crystal & symmetry & functional & remark & me* [m_e] \\
\hline
GeSn₂N₄ & P2₁/m & r2SCAN meta-GGA & - & 0.15 \\
WMo₂Se₆ & Cm & PBE+D3(BJ) & doubtful & 0.54 \\
SnSiO₄ & P2₁/c & DFT (PBE) & - & 0.26 \\
HfSn2GeO8 & Immm & vdW-DF-cx & - & 0.22 \\